DFT results

Formula, Space group, Theory, Result
Y2Cu7Al, No. 115, r2SCAN, interband ε2 (0.5 eV) 115; interband ε2 (0.75 eV) 70; interband ε2 (1 eV) 31; interband ε2 (1.25 eV) 22; interband ε2 (1.5 eV) 14; interband ε2 (2 eV) 8.6
CaIn2Sb, No. 123, r2SCAN+rVV10, interband ε2 (0.5 eV) 84; interband ε2 (0.75 eV) 83; interband ε2 (1 eV) 54; interband ε2 (1.25 eV) 30; interband ε2 (1.5 eV) 25; interband ε2 (2 eV) 18
MgIr2Al2, No. 127, r2SCAN, interband ε2 (0.5 eV) 54; interband ε2 (0.75 eV) 50; interband ε2 (1 eV) 33; interband ε2 (1.25 eV) 26; interband ε2 (1.5 eV) 20; interband ε2 (2 eV) 14
ZrPd5Al4, P4/mmm, r2SCAN, interband ε2 (0.5 eV) 65; interband ε2 (0.75 eV) 34; interband ε2 (1 eV) 19; interband ε2 (1.25 eV) 12; interband ε2 (1.5 eV) 7.9; interband ε2 (2 eV) 7.7
ZrNb2Ru3, Cmmm, r2SCAN, interband ε2 (0.5 eV) 69; interband ε2 (0.75 eV) 48; interband ε2 (1 eV) 35; interband ε2 (1.25 eV) 24; interband ε2 (1.5 eV) 22; interband ε2 (2 eV) 26
ScCo2RhC, No. 123, r2SCAN, interband ε2 (3 eV) 16; interband ε2 (5 eV) 8.3
AlZr4N2S, No. 187, r2SCAN, interband ε2 (3 eV) 13; interband ε2 (5 eV) 5.7
Pd4CuInP, No. 123, r2SCAN, interband ε2 (0.5 eV) 31; interband ε2 (0.75 eV) 42; interband ε2 (1 eV) 32; interband ε2 (1.25 eV) 27; interband ε2 (1.5 eV) 21; interband ε2 (2 eV) 19
SrPt4Bi, No. 216, r2SCAN, interband ε2 (3 eV) 14; interband ε2 (5 eV) 8.2
LaPO, No. 63, r2SCAN, interband ε2 (0.5 eV) 46; interband ε2 (0.75 eV) 15; interband ε2 (1 eV) 4.6; interband ε2 (1.25 eV) 2.1; interband ε2 (1.5 eV) 1.2; interband ε2 (2 eV) 0.62
HfPdAg, No. 63, r2SCAN, interband ε2 (0.5 eV) 5.1; interband ε2 (0.75 eV) 6.5; interband ε2 (1 eV) 12; interband ε2 (1.25 eV) 17; interband ε2 (1.5 eV) 11; interband ε2 (2 eV) 14
MgZr5Zn6, No. 71, r2SCAN, interband ε2 (0.5 eV) 43; interband ε2 (0.75 eV) 40; interband ε2 (1 eV) 29; interband ε2 (1.25 eV) 26; interband ε2 (1.5 eV) 29; interband ε2 (2 eV) 23